Simulation summary

Q: What does r2SCAN give for BaSr5Ca2 (Pbam, #55)?
A: The bulk modulus is 12 GPa.

Task: estimate the r2SCAN result for Cs4IrO4 (C2/m, #12).
Answer: mean Bader charge (Cs) 0.81 e, mean Bader charge (Ir) 1.35 e and mean Bader charge (O) -1.15 e

Task: estimate the r2SCAN result for RhGa2Sn (Cmcm, #63).
Answer: reflectance (450 nm) 56 %, reflectance (550 nm) 60 %, reflectance (633 nm) 60 % and reflectance (650 nm) 61 %

Q: What does r2SCAN give for HfN (P63/mmc)?
A: The nearest neighbours (Hf–N) is 2.22 Å.

Q: What does r2SCAN give for CaCoIrGe2 (I-4m2, #119)?
A: The elastic constant (C11) is 205 GPa, the elastic constant (C12) is 63.5 GPa, the elastic constant (C13) is 65.3 GPa, the elastic constant (C33) is 172 GPa, the elastic constant (C44) is 65.7 GPa and the elastic constant (C66) is 81.9 GPa.

Q: What does r2SCAN give for Rh5IrPt2 (I4/mmm, #139)?
A: The energy of formation is -0.03 eV per atom.

Q: What does HSE06 give for Mn3ReO6 (P1)?
A: The computed band gap is 1.04 eV.

Q: What does r2SCAN give for LaZrAl4 (F-43m)?
A: The colour CIELAB (L*) is 81, the colour CIELAB (a*) is 3, the colour CIELAB (b*) is -3 and the colour CIELAB (C*) is 4.

Task: estimate the r2SCAN result for LaPt4Al (Cmmm).
Answer: electrons per atom (filled shells, Al 3p) 2.2 and band centre from the Fermi level (filled shells, Al 3p) -4.18 eV

Q: What does r2SCAN give for YFe3Ge2 (P63/mmc, #194)?
A: The nearest neighbours (Fe–Ge) is 2.41 Å, the nearest neighbours (Fe–Fe) is 2.50 Å and the nearest neighbours (Y–Ge) is 2.98 Å.

Task: estimate the r2SCAN result for BaAg5Al7 (Imm2, #44).
Answer: permittivity at 633 nm (ε1) -7.7 and permittivity at 633 nm (ε2) 30

Q: What does r2SCAN give for Mg3Zn2As4 (C2/m, #12)?
A: The unscreened plasma energy of free electrons is 2.02 eV, the least unscreened plasma energy over polarisations is 1.55 eV, the lowest plasmon is 15.81 eV, the sunlight absorbed by an opaque piece is 66 %, the daylight through a 10 nm film is 44 % and the width of hyperbolic range is 0.04 eV.

Task: estimate the r2SCAN+rVV10 result for the 121Sb Mössbauer spectrum of LaVSb3 (Pbcm).
Answer: mean isomer shift against InSb -0.14 mm/s

Task: estimate the r2SCAN result for TaNb6Ga (Pm-3, #200).
Answer: computed band gap with spin-orbit coupling 0.00 eV

Q: What does r2SCAN give for CuAl2-type Ta2Ni (I4/mcm)?
A: The quadrupole coupling size (Ni) is 12.1 MHz and the highest NQR line (Ni) is 6.04 MHz.

Task: estimate the r2SCAN result for RhCu (P4/nmm).
Answer: energy of formation 0.04 eV per atom